First-principles data

Eu2GaZn (space group Fm-3m, No. 225)
functional: DFT (r2SCAN)
unscreened free-carrier plasma energy ħω_p: 3.02 eV
lowest bulk plasmon energy: 11.72 eV
solar absorptance at zero transmittance: 42 %
fraction of daylight transmitted by a 10-nm-thick film: 26 %
average interband contribution to Im(ε) in the 800–2500 nm range: 32

CV3 (space group Pnma, No. 62)
functional: DFT (r2SCAN)
unscreened free-carrier plasma energy ħω_p: 2.66 eV
minimum Drude plasma frequency over polarization directions: 1.98 eV
lowest bulk plasmon energy: 15.61 eV
solar absorptance at zero transmittance: 40 %
fraction of daylight transmitted by a 10-nm-thick film: 16 %
spectral width of the indefinite-permittivity range: 0.00 eV

Au9Ca3Cu2 (space group Immm, No. 71)
functional: DFT (r2SCAN)
unscreened free-carrier plasma energy ħω_p: 4.30 eV
minimum Drude plasma frequency over polarization directions: 3.73 eV
plasmonic figure of merit −ε′/ε″ at 633 nm: 0.59
solar absorptance at zero transmittance: 34 %
fraction of daylight transmitted by a 10-nm-thick film: 35 %
spectral width of the indefinite-permittivity range: 0.00 eV

CaLaCuSi3 (space group Fmmm)
functional: DFT (r2SCAN)
unscreened free-carrier plasma energy ħω_p: 3.14 eV
minimum Drude plasma frequency over polarization directions: 2.26 eV
lowest bulk plasmon energy: 14.07 eV
solar absorptance at zero transmittance: 54 %
fraction of daylight transmitted by a 10-nm-thick film: 26 %
spectral width of the indefinite-permittivity range: 0.00 eV

Hf2NbGe (space group P4/mmm)
functional: DFT (r2SCAN)
unscreened free-carrier plasma energy ħω_p: 4.11 eV
minimum Drude plasma frequency over polarization directions: 3.76 eV
lowest bulk plasmon energy: 18.98 eV
solar absorptance at zero transmittance: 44 %
fraction of daylight transmitted by a 10-nm-thick film: 23 %
spectral width of the indefinite-permittivity range: 0.00 eV

GaGe2Ta5 (space group I4/mcm, No. 140)
functional: DFT (r2SCAN)
unscreened free-carrier plasma energy ħω_p: 3.05 eV
minimum Drude plasma frequency over polarization directions: 2.75 eV
lowest bulk plasmon energy: 20.70 eV
solar absorptance at zero transmittance: 46 %
fraction of daylight transmitted by a 10-nm-thick film: 21 %
spectral width of the indefinite-permittivity range: 0.00 eV

InSn2Se3 (space group Immm)
functional: r2SCAN+rVV10
unscreened free-carrier plasma energy ħω_p: 3.37 eV
minimum Drude plasma frequency over polarization directions: 3.08 eV
lowest bulk plasmon energy: 15.14 eV
interband absorption onset energy: 0.44 eV
solar absorptance at zero transmittance: 47 %
fraction of daylight transmitted by a 10-nm-thick film: 15 %

Ga3Ta (space group I4/mmm, No. 139)
functional: DFT (r2SCAN)
unscreened free-carrier plasma energy ħω_p: 2.49 eV
lowest bulk plasmon energy: 16.03 eV
solar absorptance at zero transmittance: 48 %
fraction of daylight transmitted by a 10-nm-thick film: 16 %
spectral width of the indefinite-permittivity range: 0.00 eV
average interband contribution to Im(ε) in the 800–2500 nm range: 11

HoPdAl (space group Pnma)
functional: DFT (r2SCAN)
unscreened free-carrier plasma energy ħω_p: 3.66 eV
minimum Drude plasma frequency over polarization directions: 2.89 eV
lowest bulk plasmon energy: 14.40 eV
plasmonic figure of merit −ε′/ε″ at 633 nm: 0.21
solar absorptance at zero transmittance: 40 %
fraction of daylight transmitted by a 10-nm-thick film: 24 %

Ca2Pt4SbSi3 (space group P-4m2, No. 115)
functional: DFT (r2SCAN)
unscreened free-carrier plasma energy ħω_p: 4.68 eV
minimum Drude plasma frequency over polarization directions: 1.90 eV
lowest bulk plasmon energy: 16.57 eV
plasmonic figure of merit −ε′/ε″ at 633 nm: 0.74
solar absorptance at zero transmittance: 36 %
fraction of daylight transmitted by a 10-nm-thick film: 35 %

AgHf2NTi (space group P4/mmm, No. 123)
functional: DFT (r2SCAN)
unscreened free-carrier plasma energy ħω_p: 3.16 eV
lowest bulk plasmon energy: 13.08 eV
solar absorptance at zero transmittance: 49 %
fraction of daylight transmitted by a 10-nm-thick film: 25 %
average interband contribution to Im(ε) in the 800–2500 nm range: 21

InSc6Sn (space group P4/mmm, No. 123)
functional: DFT (r2SCAN)
unscreened free-carrier plasma energy ħω_p: 2.76 eV
minimum Drude plasma frequency over polarization directions: 2.61 eV
lowest bulk plasmon energy: 13.60 eV
plasmonic figure of merit −ε′/ε″ at 633 nm: 0.14
solar absorptance at zero transmittance: 47 %
fraction of daylight transmitted by a 10-nm-thick film: 34 %

Ga2NbPt (space group P4/mmm, No. 123)
functional: DFT (r2SCAN)
unscreened free-carrier plasma energy ħω_p: 5.10 eV
minimum Drude plasma frequency over polarization directions: 4.79 eV
lowest bulk plasmon energy: 17.23 eV
solar absorptance at zero transmittance: 45 %
fraction of daylight transmitted by a 10-nm-thick film: 23 %
spectral width of the indefinite-permittivity range: 0.00 eV

La2AgAu3Sn4 (space group P-4m2)
functional: DFT (r2SCAN)
unscreened free-carrier plasma energy ħω_p: 4.10 eV
minimum Drude plasma frequency over polarization directions: 3.21 eV
lowest bulk plasmon energy: 12.09 eV
plasmonic figure of merit −ε′/ε″ at 633 nm: 0.00
solar absorptance at zero transmittance: 42 %
fraction of daylight transmitted by a 10-nm-thick film: 22 %

NiRuScZr (space group Pmmm, No. 47)
functional: DFT (r2SCAN)
unscreened free-carrier plasma energy ħω_p: 5.27 eV
lowest bulk plasmon energy: 13.08 eV
solar absorptance at zero transmittance: 45 %
fraction of daylight transmitted by a 10-nm-thick film: 28 %
spectral width of the indefinite-permittivity range: 0.00 eV
average interband contribution to Im(ε) in the 800–2500 nm range: 23

Ba3CaPt8 (space group R3m, No. 160)
functional: DFT (r2SCAN)
unscreened free-carrier plasma energy ħω_p: 3.64 eV
minimum Drude plasma frequency over polarization directions: 3.56 eV
lowest bulk plasmon energy: 11.55 eV
solar absorptance at zero transmittance: 45 %
fraction of daylight transmitted by a 10-nm-thick film: 21 %
spectral width of the indefinite-permittivity range: 0.00 eV

Au4CaSr (space group P6/mmm, No. 191)
functional: DFT (r2SCAN)
unscreened free-carrier plasma energy ħω_p: 5.39 eV
minimum Drude plasma frequency over polarization directions: 4.08 eV
lowest bulk plasmon energy: 7.90 eV
plasmonic figure of merit −ε′/ε″ at 633 nm: 0.40
solar absorptance at zero transmittance: 42 %
fraction of daylight transmitted by a 10-nm-thick film: 46 %

Cu2Hf2Zn (space group P4/mbm, No. 127)
functional: DFT (r2SCAN)
unscreened free-carrier plasma energy ħω_p: 3.57 eV
minimum Drude plasma frequency over polarization directions: 2.37 eV
lowest bulk plasmon energy: 15.68 eV
plasmonic figure of merit −ε′/ε″ at 633 nm: 0.10
solar absorptance at zero transmittance: 43 %
fraction of daylight transmitted by a 10-nm-thick film: 25 %

O6RhSr3Zn (space group R-3c, No. 167)
functional: DFT (r2SCAN)
unscreened free-carrier plasma energy ħω_p: 1.01 eV
minimum Drude plasma frequency over polarization directions: 0.52 eV
lowest bulk plasmon energy: 0.94 eV
energy width of the transparent range above the plasmon: 0.34 eV
solar absorptance at zero transmittance: 84 %
fraction of daylight transmitted by a 10-nm-thick film: 89 %

Hf4S8Sn (space group R-3m, No. 166)
functional: DFT (r2SCAN)
unscreened free-carrier plasma energy ħω_p: 2.82 eV
minimum Drude plasma frequency over polarization directions: 0.51 eV
lowest bulk plasmon energy: 1.34 eV
energy width of the transparent range above the plasmon: 0.00 eV
solar absorptance at zero transmittance: 68 %
fraction of daylight transmitted by a 10-nm-thick film: 77 %

Ag2AlAu (space group C2/m, No. 12)
functional: DFT (r2SCAN)
unscreened free-carrier plasma energy ħω_p: 7.94 eV
minimum Drude plasma frequency over polarization directions: 7.23 eV
plasmonic figure of merit −ε′/ε″ at 633 nm: 0.86
solar absorptance at zero transmittance: 23 %
fraction of daylight transmitted by a 10-nm-thick film: 29 %
spectral width of the indefinite-permittivity range: 0.00 eV

C2Dy2Re (space group Pnma, No. 62)
functional: DFT (r2SCAN)
unscreened free-carrier plasma energy ħω_p: 2.55 eV
minimum Drude plasma frequency over polarization directions: 2.22 eV
lowest bulk plasmon energy: 17.28 eV
solar absorptance at zero transmittance: 54 %
fraction of daylight transmitted by a 10-nm-thick film: 33 %
spectral width of the indefinite-permittivity range: 0.00 eV

BiPt9Zr2 (space group P4/mmm, No. 123)
functional: DFT (r2SCAN)
unscreened free-carrier plasma energy ħω_p: 2.23 eV
minimum Drude plasma frequency over polarization directions: 1.52 eV
lowest bulk plasmon energy: 12.62 eV
solar absorptance at zero transmittance: 42 %
fraction of daylight transmitted by a 10-nm-thick film: 13 %
spectral width of the indefinite-permittivity range: 0.00 eV

Al3Hf2Rh (space group P63/mmc, No. 194)
functional: DFT (r2SCAN)
unscreened free-carrier plasma energy ħω_p: 3.40 eV
minimum Drude plasma frequency over polarization directions: 2.53 eV
lowest bulk plasmon energy: 18.28 eV
solar absorptance at zero transmittance: 45 %
fraction of daylight transmitted by a 10-nm-thick film: 25 %
spectral width of the indefinite-permittivity range: 0.00 eV